Calculated properties

Formula, Case, Functional, Remark, Result
"unsupported r-HfO2(111) film (R3, 5 cation layers)", "indexed on a 5.1 × 5.1 × 5.1 Å cell, with 4 H2O taken up on each face per 44 Å² cell, faces named by its polarization as cut", r2SCAN+rVV10, "not checked against measurements; the film left that phase as it relaxed, and what it became depends on the search", separation of cation layers 1 and 2 (layer 1 at the face with positive polarization charge) 3.110 Å; separation of cation layers 2 and 3 (layer 1 at the face with positive polarization charge) 3.124 Å; separation of cation layers 3 and 4 (layer 1 at the face with positive polarization charge) 3.117 Å; separation of cation layers 4 and 5 (layer 1 at the face with positive polarization charge) 3.112 Å
free-standing (111) slab of monoclinic (P21/c) Hf0.5Zr0.5O2 with 5 cation layers, "alternating planes of hafnium and zirconium, lateral lattice allowed to relax, areas as originally cut, pristine surfaces", r2SCAN+rVV10, not checked against measurements, "interlayer spacing between cation layers 1 and 2 (numbered from the surface, averaged over both faces) 2.846 Å; interlayer spacing between cation layers 2 and 3 (numbered from the surface, averaged over both faces) 2.865 Å"
freestanding rutile-type GeO2 (P42/mnm) nanosheet with (001) faces and a thickness of 13 cation layers, before adsorption, r2SCAN+rVV10, not checked against measurements, "interlayer spacing between cation layers 1 and 2 (numbered from the surface, averaged over both faces) 1.059 Å; interlayer spacing between cation layers 2 and 3 (numbered from the surface, averaged over both faces) 1.684 Å; interlayer spacing between cation layers 3 and 4 (numbered from the surface, averaged over both faces) 1.322 Å; interlayer spacing between cation layers 4 and 5 (numbered from the surface, averaged over both faces) 1.504 Å; interlayer spacing between cation layers 5 and 6 (numbered from the surface, averaged over both faces) 1.408 Å; interlayer spacing between cation layers 6 and 7 (numbered from the surface, averaged over both faces) 1.449 Å"
a free-standing (001) film of 4 cation layers cut from antipolar orthorhombic (Pbca) ZrO2, "indexed on a 10.1 × 5.3 × 5.1 Å cell, bare", r2SCAN+rVV10, not checked against measurements; it may have no barrier to the lower form; only metastable, "interlayer spacing between cation layers 1 and 2 (numbered from the surface, averaged over both faces) 2.496 Å; interlayer spacing between cation layers 2 and 3 (numbered from the surface, averaged over both faces) 2.551 Å"
free-standing (100) film of 7 cation layers cut from body-centred tetragonal (P42/mnm) AlN, "indexed with a = 5.3 Å, b = 5.3 Å, c = 3.1 Å, no adsorbates", r2SCAN+rVV10, not checked against measurements, "interlayer spacing between cation layers 1 and 2 (numbered from the surface, averaged over both faces) 2.497 Å; interlayer spacing between cation layers 2 and 3 (numbered from the surface, averaged over both faces) 2.607 Å; interlayer spacing between cation layers 3 and 4 (numbered from the surface, averaged over both faces) 2.627 Å"
"freestanding (001)-oriented film of θ-phase Al2O3 (C2/m, 6 cation layers thick)", "indexed on a 11.8 × 2.9 × 5.6 Å cell, 2×1 cell, with 1 × (O replaced by 2 Cl) on each face per 34 Å² cell", r2SCAN+rVV10, not checked against measurements, "interlayer spacing between cation layers 1 and 2 (numbered from the surface, averaged over both faces) 2.802 Å; interlayer spacing between cation layers 2 and 3 (numbered from the surface, averaged over both faces) 2.851 Å; interlayer spacing between cation layers 3 and 4 (numbered from the surface, averaged over both faces) 2.603 Å"
isolated slab of 8 cation layers cleaved from bulk Fm-3m fluorite CeO2 parallel to (110), "O → 2 F substitution, 1 per 42 Å² on each side", r2SCAN+rVV10, not checked against measurements, "interlayer spacing between cation layers 1 and 2 (numbered from the surface, averaged over both faces) 1.799 Å; interlayer spacing between cation layers 2 and 3 (numbered from the surface, averaged over both faces) 1.975 Å; interlayer spacing between cation layers 3 and 4 (numbered from the surface, averaged over both faces) 1.894 Å; interlayer spacing between cation layers 4 and 5 (numbered from the surface, averaged over both faces) 1.939 Å"
"freestanding Ga2O3 membrane with (010) faces and 10 cation layers, taken from the β polymorph (C2/m)", "+2% biaxially strained bare slab, indexed to a 12.2 × 3.0 × 5.8 Å cell", r2SCAN+rVV10, not checked against measurements, "interlayer spacing between cation layers 1 and 2 (numbered from the surface, averaged over both faces) 1.705 Å; interlayer spacing between cation layers 2 and 3 (numbered from the surface, averaged over both faces) 1.452 Å; interlayer spacing between cation layers 3 and 4 (numbered from the surface, averaged over both faces) 1.539 Å; interlayer spacing between cation layers 4 and 5 (numbered from the surface, averaged over both faces) 1.482 Å; interlayer spacing between cation layers 5 and 6 (numbered from the surface, averaged over both faces) 1.523 Å"
a free-standing (101) film of 6 cation layers cut from anatase (I41/amd) TiO2, bare, r2SCAN+rVV10, not checked against measurements, "interlayer spacing between cation layers 1 and 2 (numbered from the surface, averaged over both faces) 3.519 Å; interlayer spacing between cation layers 2 and 3 (numbered from the surface, averaged over both faces) 3.498 Å; interlayer spacing between cation layers 3 and 4 (numbered from the surface, averaged over both faces) 3.498 Å"
a free-standing (0001) film of 3 cation layers cut from wurtzite (P63mc) GaN, "bare, faces named by its polarization as cut", r2SCAN+rVV10, "not checked against measurements; the film left that phase as it relaxed, and what it became depends on the search", separation of cation layers 1 and 2 (layer 1 at the face with positive polarization charge) 2.455 Å; separation of cation layers 2 and 3 (layer 1 at the face with positive polarization charge) 2.455 Å
freestanding rutile-type SnO2 (P42/mnm) nanosheet with (001) faces and a thickness of 16 cation layers, before adsorption, r2SCAN+rVV10, not checked against measurements, "interlayer spacing between cation layers 1 and 2 (numbered from the surface, averaged over both faces) 1.273 Å; interlayer spacing between cation layers 2 and 3 (numbered from the surface, averaged over both faces) 1.804 Å; interlayer spacing between cation layers 3 and 4 (numbered from the surface, averaged over both faces) 1.493 Å; interlayer spacing between cation layers 4 and 5 (numbered from the surface, averaged over both faces) 1.666 Å; interlayer spacing between cation layers 5 and 6 (numbered from the surface, averaged over both faces) 1.563 Å; interlayer spacing between cation layers 6 and 7 (numbered from the surface, averaged over both faces) 1.625 Å"